rock-salt CoO (Fm3̄m); r²SCAN; bulk modulus: 199 GPa [measured: bulk modulus = 185 GPa (NaCl type)]
TlMo6O17 (P-3m1); r²SCAN; bulk modulus: 66 GPa
Cl4 Cs2 F2 Hf1 (C2/m); r2SCAN+rVV10; bulk modulus: 13 GPa
Ba1 La2 O4 (Fd3̄m); r²SCAN; bulk modulus: 93 GPa
B2 O4 V1 (P2₁/c); r2SCAN+U+rVV10; bulk modulus: 194 GPa
Nb1 O6 Rb1 Te1 (Imma); r²SCAN; bulk modulus: 124 GPa
Au1 Cr1 Te2 (R3m); r²SCAN; bulk modulus: 62 GPa
Ga1 Lu1 O3 (P6₃cm); r2SCAN+rVV10; bulk modulus: 189 GPa
Ga3 Hf3 Nb2 (P6₃/mcm); r²SCAN; bulk modulus: 147 GPa
Co1 La1 N3 (P4bm); r²SCAN; bulk modulus: 153 GPa
Mg1 Mo2 O7 (Pa3̄); r2SCAN+U; bulk modulus: 31 GPa
Ge1 Se2 (R3̄m); r2SCAN+rVV10; bulk modulus: 38 GPa
Al2 Ca1 Ni3 (P6/mmm); r²SCAN; bulk modulus: 116 GPa
Bi17 O34 W3 (P1); r2SCAN+U+rVV10; bulk modulus: 60 GPa
Nb1 Sb1 Zr1 (I4/mmm); r²SCAN; bulk modulus: 133 GPa
Bi1 Pd1 (P2₁/c); r²SCAN; bulk modulus: 98 GPa
In2Ga4O9 (P-3c1); r²SCAN; bulk modulus: 211 GPa
Ga1 O4 V1 (C2/m); r2SCAN+U; bulk modulus: 161 GPa
CuIn2Se3I (Cm); r²SCAN; bulk modulus: 33 GPa
Cu1 Ni1 Sc1 (Pnma); r²SCAN; bulk modulus: 125 GPa
Ba4P2O (P21/c); r²SCAN; bulk modulus: 41 GPa
O6 Se2 Ti1 (P2₁/c); r²SCAN; bulk modulus: 28 GPa
Bi2 La1 Tl2 (Cmcm); r2SCAN+rVV10; bulk modulus: 40 GPa
Ag2Mo2O7 (P-1); r²SCAN; bulk modulus: 35 GPa
Ac2 Ca1 Ge2 (P4/mbm); r2SCAN+rVV10; bulk modulus: 54 GPa
As1 Hf2 Te2 (R3̄m); r²SCAN; bulk modulus: 31 GPa
TaWN (P4/nmm); r2SCAN+rVV10; bulk modulus: 347 GPa
Al3 Ge4 Tb2 (Cmce); GGA-PBEsol; bulk modulus: 84 GPa
F6 Mg1 Ni1 Rb1 (Imma); r2SCAN+U; bulk modulus: 58 GPa
Gd1 Ge2 Mn1 O7 (Cmme); r2SCAN+U; bulk modulus: 150 GPa
La2 O2 Si1 (I4/mmm); r2SCAN+rVV10; bulk modulus: 61 GPa
O23 Rb6 Si10 (Amm2); r²SCAN; bulk modulus: 40 GPa